Simulation summary

compound	symmetry	case	theory	result
diamond (carbon)	-	substitutional S dopant adjacent to a substitutional S dopant, charge -2, Cs symmetry, atom: the defect's S, with 7 C and 1 S as neighbours	RPBE at r2SCAN's lattice	single-atom (Einstein) wavenumber (stiffest axis, with all other atoms held, 96-site cell, one k-point) 775 cm-1
HZO (HfZrO4)	Pc	W-on-Hf substitution adjacent to interstitial H, polar orthorhombic phase, Hf and Zr in alternate (001) planes, charge 0, C1 symmetry, atom: the defect's H, with 1 W, 2 O and 1 Zr as neighbours	r²SCAN	single-atom (Einstein) wavenumber (stiffest axis, with all other atoms held) 2083 cm-1; single-atom (Einstein) wavenumber (middle axis, with all other atoms held) 1248 cm-1; single-atom (Einstein) wavenumber (softest axis, with all other atoms held) 1185 cm-1